Simulation summary

DLPNO-CCSD(T)/CBS//B3LYP-D4 plus ωB97M-V/SMD solvation run on reaction Si(OH)2(CH3)(OSiH3) + HF → SiF(OH)2(CH3) + SiH3(OH) in aqueous solution, non-ionized species at 1 mol·L⁻¹ in pure water, solvent not modeled explicitly (remark: checked against only a few measurements; the continuum hydrates HF too weakly) finished: Gibbs free energy change for the reaction at 25 °C = -32.4 kJ mol⁻¹
transition-state theory on optB88-vdW//r2SCAN+rVV10 run on hydroxylated (-111) surface of monoclinic ZrO2, with 4.5 bridging OH groups per nm², reaction O-H* + HfCl4 → O-HfCl3* + HCl at a full inhibitor layer of (dimethylamino)trimethylsilane (bound by SiMe3(NMe2) + H* → SiC3H9* + C2H7N; 3.0 per nm²), less one molecule per cell,, lateral cell area 1.33 nm², under 10 Pa of gas (remark: not checked against measurements; with estimated vibrations) finished: log10 of the net turnover frequency in s⁻¹ at 150 °C, neglecting competing reactions = 4.2, log10 of the net turnover frequency in s⁻¹ at 250 °C, neglecting competing reactions = 4.1, log10 of the net turnover frequency in s⁻¹ at 350 °C, neglecting competing reactions = 4.1
r²SCAN run on c-BAs, Fe_i defect, charge q = 0, 2S = 2 finished: onsite force constant Φii of the iron atom along any direction = 10.2 eV/Å²
r2SCAN+rVV10 run on pristine Mo(110), MoOF4 adsorbed on a full inhibitor layer of aniline (bound by aniline → C6H6N* + ½ H2; 2.6 per nm²), surface cell area 1.54 nm² (remark: not checked against measurements; the adsorbed precursor is ionized, so this holds only at about one per cell) finished: molecular adsorption energy (negative if bound) = -1.83 eV
LAK + Boltzmann transport with a constant relaxation time run on Ir1 Lu3 (Pnma, #62), r²SCAN meta-GGA geometry, axes labelled b, a, c from longest to shortest (remark: the same calculation in r2SCAN missed its lab check on Hall coefficients for a constant mean free path; the mean Hall coefficient's sign depends on the scattering that is assumed) finished: normal Hall coefficient at 295 K (low field along a, negative for n-type conduction) = -1.06 ×10⁻¹⁰ m³/C, weak-field ordinary Hall coefficient at 295 K with the magnetic field along the b axis = 4.31 ×10⁻¹⁰ m³/C, initial slope dρ_H/dB of the ordinary Hall resistivity at 295 K for B ∥ c (negative if electron-like) = 3.15 ×10⁻¹⁰ m³/C, orientation-averaged normal Hall coefficient at 295 K (low field, negative for n-type conduction) = 2.13 ×10⁻¹⁰ m³/C
HSE run on Si dangling bond with two C back-bonds and one N back-bond near the nitridated SiO2/4H-SiC(11-20) interface, 0.6 Å into the 4H-SiC from interface 2, total charge 0, reaction: Si-H + HF → Si-F + H2 (remark: one path at one site in one model; not checked against measurements) finished: ΔEIS relative to a lone neutral passivated DB and HF gas = 0.73 eV, relative energy of the transition structure (zero: neutral passivated defect alone + gaseous HF) = 2.12 eV, energy of the final state with respect to the neutral passivated site alone and a free HF molecule = 0.12 eV, reaction energy from isolated reactants to isolated products = -1.15 eV
optB88-vdW//r2SCAN+rVV10 run on methylated a-SiO2 (SiOCH model) with 2.8 Si-CH3 and 1.4 OH per nm², AsH3 adsorbed, surface cell area 1.45 nm² (remark: not checked against measurements; one patch of a glass that a learned potential made; the slab may have a lower form) finished: molecular adsorption energy (negative if bound) = -0.46 eV
RPBE at r2SCAN's lattice run on β-Si3N4, (C_N–Ge_Si) defect complex, charge +1, C1 symmetry, atom: the defect's C, with 1 N, 2 Si and 1 Ge as neighbours finished: Einstein wavenumber ν̃_E in the stiffest direction with the remaining atoms held fixed = 813 1/cm
r2SCAN + Boltzmann transport with electron-phonon scattering run on Ca1 Ge1 (Cmcm, #63), unit cell chosen so that c < a < b (remark: this method missed its lab check) finished: ρph along the a axis at 295 K = 33.3 μΩ·cm, phonon-limited electrical resistivity along b at 295 K = 70.7 μΩ·cm, electrical resistivity due to phonon scattering at 295 K, current along c = 24.2 μΩ·cm, 295 K lattice-scattering resistivity ρph (harmonic mean over the three principal axes) = 35.1 μΩ·cm, electron mean free path at 295 K, ρλ/ρph = 8.50 nm
B2GP-PLYP-D3(BJ)//ωB97X-D3(BJ) run on gas-phase electron–NbOCl2 collision process yielding the NbOCl⁺ fragment ion, a neutral Cl atom and 2 free electrons (remark: not checked against measurements) finished: minimum energy thermochemically required for the reaction at 0 K = 12.69 eV
RPBE at r2SCAN's lattice run on diamond cubic Si, (Ga_Si–C_i) defect complex, q = 0, C2v finished: average C–Si bond length (2 bonds of the defect C, 64-site supercell, single k-point) = 1.818 Å
r2SCAN with a full core hole run on In-Ga-Zn oxide (amorphous, 1:1:4 metal atomic ratio), O atom (neighbours Zn at 1.92 Å (which has 4 O), Zn at 2.00 Å (4 O), Zn at 2.01 Å (4 O), Zn at 2.05 Å (4 O); 2.42 Å from the defect) at an O vacancy (charge +2; the missing O was bonded to 1 Ga and 3 Zn; nearest metals Zn at 2.2 Å, Zn at 2.4 Å, Ga at 2.4 Å, Zn at 2.6 Å and Ga at 3.1 Å), broadened by 1 eV, energy scale aligned to the experimental peak of ZnO (remark: such values missed their lab check; a learned potential made the glass) finished: oxygen K-edge photoabsorption onset (defined by σ reaching 0.25 Mb) = 532.26 eV, spectral centroid Ec of the oxygen K-edge absorption in the range 528 to 548 eV = 538.52 eV, O K-edge NEXAFS peak position (1st of 3) = 534.0 eV, O K-edge photoabsorption peak location (no. 2 of 3) = 538.7 eV, O K-edge absorption peak energy (3rd of 3 peaks) = 545.6 eV
HSE run on trigonal Te (P3_121, #152), H_i defect (remark: an unsure finite-size correction; a charge may not be stable; this method missed its lab check on levels) finished: E_ZPL (hole capture, initial charge 0) = 0.56 eV, reorganisation energy λ for hole capture by a centre of charge 0 = 0.38 eV
GGA-PBEsol run on Y-Ta co-doped m-ZrO2 (P21/c), 6.25 cat% Y and 6.25 cat% Ta, epitaxially strained to the (001) plane of the polar phase at +2% biaxial strain, in its own lowest-energy orientation, single Zr28Y2Ta2O64 SQS (remark: not checked against measurements) finished: relative energy with respect to the ferroelectric Pca2_1 film = -77.2 meV per formula unit
PBE0-D3(BJ)//ωB97X-D3(BJ) run on electron-impact fragmentation of MoCl2(CO)2 gas into the cation MoCl(CO)2⁺ and the atomic anion Cl⁻ (remark: not checked against measurements; a ground state's spin is unsure) finished: minimum energy thermochemically required for the reaction at 0 K = 8.41 eV
LAK on r2SCAN geometries run on amorphous InGaZnO4, O atom (bonded to 1 In and 2 Ga; 3.07 Å from the defect) at an O vacancy (charge +2; the missing O was bonded to 3 In and 1 Ga; nearest metals In at 2.1 Å, Ga at 2.3 Å, In at 2.5 Å, In at 3.0 Å and Ga at 3.3 Å) (remark: such values missed their lab check; a learned potential made the glass; includes a lasting rearrangement of the glass) finished: electric quadrupole coupling constant C_Q of the O-17 nucleus = 4.83 MHz
PBE0-D3(BJ)/SMD//B3LYP-D4 with no outer waters run on the aqueous equilibrium [Pb(H2O)6]²⁺ + C2H3N3 ⇌ [Pb(C2H3N3)(H2O)5]²⁺ + H2O, ligand, in any protonation state: 1,2,4-triazole (remark: the same calculation in ωB97M-V/SMD missed its lab check; the method's mean absolute error on like measurements is 8.8 log units) finished: log10 of the association constant at 25 °C = -0.9
PW6B95-D3(BJ)//ωB97X-D3(BJ) run on the gas-phase ligand exchange Cu(iPr-amd) + Al(CH3)2Cl → CuCl + Al(iPr-amd)(CH3)2, iPr-amd: N,N'-diisopropylacetamidinate (remark: not checked against measurements) finished: enthalpy change of the reaction at 298 K = -95.8 kJ mol⁻¹
r2SCAN-D4//ωB97X-D3(BJ) run on dissociative electron attachment to gas-phase LaBr2(NH2) forming NH2⁻ and LaBr2 (remark: not checked against measurements) finished: minimum energy thermochemically required for the reaction at 0 K = 3.52 eV
DD-PBE0 on HSE06 geometries run on 4H-SiC, W_i defect, 4H polytype, charge +1, spin 1/2, about C3v symmetry, nucleus: W with 6 C at 2.19 to 2.31 Å and 6 Si at 2.21 to 2.55 Å, part of the defect and with the most spin finished: ∫(ρ↑ − ρ↓) dV over the atom's Voronoi cell = 0.508 electrons
RPBE//r2SCAN+rVV10 run on uncovered (110) surface of SnO2 in the rutile structure, reaction Sn* + CH3OH(g) → Sn(OCH3)* + H* (on O) at a top Sn atom (originally bonded to 5 O), 1.29 nm² supercell (remark: not checked against measurements; sensitive to the slab's thickness) finished: reaction energy for uptake of the ligand = -0.99 eV
scalar-relativistic MP2 run on isolated neutral He–Kr atom pair, lowest state found, E(AB) − E(A) − E(B) (remark: the same calculation in r2SCAN missed its lab check on noble gases' repulsion below 80 eV) finished: pair potential V(r) at r = 0.3 Å = 628.2 eV, pair potential V(r) at r = 0.35 Å = 450.7 eV, pair potential V(r) at r = 0.4 Å = 335.5 eV, pair potential V(r) at r = 0.45 Å = 254.4 eV, pair potential V(r) at r = 0.5 Å = 194.5 eV, pair potential V(r) at r = 0.6 Å = 116.3 eV
PBEsol + Landauer transport run on interstitial C at the asymmetric 52.2° grain boundary (3 -4 0)/(2 -11 10) (Σ75) in CsCl-type RuAl, site ranked 3 of 125 from the most stable by a learned potential, 0.75 solute atoms per nm² (remark: the same calculation in r2SCAN missed its lab check on pure metals' clean boundaries) finished: ΔRA relative to the clean boundary = 0.101 fΩ m², specific resistance = 1.38 fΩ m², average electron reflection coefficient, incident from the (3 -4 0) grain = 65.2 %, average electron reflection coefficient, incident from the (2 -11 10) grain = 65.4 %, Landauer conductance per unit area = 0.4733 ×10¹⁵ S/m²
r2SCAN+rVV10 run on a rearranged form of fluorinated rutile TiO2(110), with terminal F and bridging F, after replacing 5.2 O per nm² by 2 F each, 1.15 nm² cell (remark: a rebuilt layer, which a real surface needn't reach; sensitive to the slab's thickness) finished: valence-band maximum (VBM) of the upper half-slab on the absolute vacuum scale = -9.60 eV, LUMO level of the upper half of the slab relative to vacuum = -6.26 eV